Calculated properties

| Compound | Space group | System | Theory | Remark | Result |
|---|---|---|---|---|---|
| LaMnTiPb2 | I-4m2 | - | optB88-vdW | not the ground state; doubtful | DOS within ~0.2 eV of EF 0.880 states/eV per atom; spin polarisation in the vicinity of the Fermi level -17.59 %; highest spin moment of any atom 3.209 Bohr magnetons |
| VTe2 | R3m | at 0.5 GPa | rev-vdW-DF2 | - | DOS within ~0.2 eV of EF 0.506 states/eV per atom; average band velocity magnitude at EF 2.465 10⁵ m/s; spin polarisation in the vicinity of the Fermi level -47.67 %; highest spin moment of any atom 0.826 Bohr magnetons |
| PdSn6 | P4/mmm | - | DFT-PBEsol | doubtful | DOS within ~0.2 eV of EF 0.388 states/eV per atom |
| Cr2ZrTi2CO4 | Imm2 | - | DFT-r2SCAN | doubtful | DOS within ~0.2 eV of EF 0.414 states/eV per atom; spin polarisation in the vicinity of the Fermi level 1.52 %; highest spin moment of any atom 3.148 Bohr magnetons |
| Co3Zn2Sn | P-3m1 | - | DFT (LDA) | - | DOS within ~0.2 eV of EF 0.495 states/eV per atom |
| Ta5V2 | R-3m | - | WC | - | DOS within ~0.2 eV of EF 1.483 states/eV per atom |
| EuNi4Sb2 | R-3m | - | DFT-HSE06 | - | DOS within ~0.2 eV of EF 0.369 states/eV per atom; spin polarisation in the vicinity of the Fermi level -22.27 %; highest spin moment of any atom 6.993 Bohr magnetons |
| Zr6CrAs2 | P-62m | P = 20 GPa | MS-PBEl | - | DOS within ~0.2 eV of EF 0.652 states/eV per atom |
| L12 TiPt3 | Pm-3m | -2% [110] uniaxial strain | DFT-r2SCAN | doubtful | DOS within ~0.2 eV of EF 0.388 states/eV per atom; average band velocity magnitude at EF 2.722 10⁵ m/s |
| ScIn4 | P21/m | - | HSEsol | - | DOS within ~0.2 eV of EF 0.382 states/eV per atom |
| NiSi | Pmmn | - | MS-B86bl | - | DOS within ~0.2 eV of EF 0.266 states/eV per atom; average band velocity magnitude at EF 6.039 10⁵ m/s |
| V2MoO6 | P-31m | - | vdW-DF2 | - | DOS within ~0.2 eV of EF 0.388 states/eV per atom; spin polarisation in the vicinity of the Fermi level 85.16 %; highest spin moment of any atom 1.367 Bohr magnetons |
| VZrCN | R3m | +1% uniaxial strain along [0001] | DFT (LDA) | - | DOS within ~0.2 eV of EF 0.452 states/eV per atom; average band velocity magnitude at EF 3.922 10⁵ m/s |
| Ca2Ir4InGe3 | P-4m2 | - | DFT-HSE06 | - | DOS within ~0.2 eV of EF 0.329 states/eV per atom |
| Zr3NbAl2C2 | P3m1 | in the Zr3NbIn2C2 lattice | WC | - | DOS within ~0.2 eV of EF 0.393 states/eV per atom |
| Pd3Al | P63/mmc | - | DFT-r2SCAN | - | DOS within ~0.2 eV of EF 0.723 states/eV per atom |
| Sr2Ti2O5 | P4/mmm | - | PBEsol+U | - | DOS within ~0.2 eV of EF 0.194 states/eV per atom |
| Hf4TiAl3 | Fmmm | - | DFT-HSE06 | - | DOS within ~0.2 eV of EF 0.611 states/eV per atom |
| Pt2MoS4Se2 | P-6m2 | - | r2SCAN+rVV10 | - | DOS within ~0.2 eV of EF 0.414 states/eV per atom |
| CoPtNiSi6 | P3m1 | - | vdW-DF-cx | - | DOS within ~0.2 eV of EF 0.188 states/eV per atom |
| Ta3W3Mo2 | Immm | -2.4% [001] uniaxial strain | HISS | - | DOS within ~0.2 eV of EF 0.409 states/eV per atom; strain-induced change in total energy 9.711 meV atom⁻¹; stress along the uniaxial loading direction (positive for tension) -7.854 GPa |
| TiInBr6 | R-3 | - | DFT-r2SCAN | - | DOS within ~0.2 eV of EF 0.345 states/eV per atom; Voigt–Reuss–Hill shear modulus 17.67 GPa; VRH Young's modulus 42.74 GPa; elastic stiffness coefficient c11 42.83 GPa; elastic stiffness coefficient c12 8.01 GPa; elastic stiffness coefficient c13 17.24 GPa |
| rock salt HgS | Fm-3m | - | EV93 | - | DOS within ~0.2 eV of EF 0.444 states/eV per atom; average band velocity magnitude at EF 4.818 10⁵ m/s |
| Pd4AuCuSn2 | Pmmm | - | r2SCAN+SOC | - | DOS within ~0.2 eV of EF 0.551 states/eV per atom |
| Sn3S4Te2 | P3m1 | under biaxial strain of +1% in the (0001) plane | r2SCAN+D3(BJ) | - | DOS within ~0.2 eV of EF 0.207 states/eV per atom; strain-induced change in total energy 1.615 meV atom⁻¹; average in-plane normal stress (+ tensile, − compressive) 1.090 GPa |
| MnBi2O6 | P-31m | - | DFT (LDA) | not the ground state | DOS within ~0.2 eV of EF 0.391 states/eV per atom; spin polarisation in the vicinity of the Fermi level 9.63 %; highest spin moment of any atom 2.490 Bohr magnetons |
| In2B2PAsSb2 | Amm2 | - | DFT-PBEsol | - | DOS within ~0.2 eV of EF 0.442 states/eV per atom |
| Ti2GaC | R3m | +2% [1-100] uniaxial strain | DFT (LDA) | - | DOS within ~0.2 eV of EF 0.340 states/eV per atom; average band velocity magnitude at EF 4.282 10⁵ m/s |
| Zr4FePdP2 | Pm | - | DFT-PBEsol | - | DOS within ~0.2 eV of EF 0.880 states/eV per atom |
| La4IrSeS2 | P2/m | -2.4% [001] uniaxial strain | DFT-r2SCAN | - | DOS within ~0.2 eV of EF 0.756 states/eV per atom; strain-induced change in total energy 3.988 meV atom⁻¹; stress along the uniaxial loading direction (positive for tension) -1.821 GPa |
| TiPtIn | P-62m | - | DFT-PBEsol | - | DOS within ~0.2 eV of EF 0.614 states/eV per atom; spin polarisation in the vicinity of the Fermi level 5.77 %; highest spin moment of any atom 0.231 Bohr magnetons |
| Ir7Co | Fm-3m | - | HLE17 | - | DOS within ~0.2 eV of EF 0.940 states/eV per atom; spin polarisation in the vicinity of the Fermi level -3.50 %; highest spin moment of any atom 2.156 Bohr magnetons |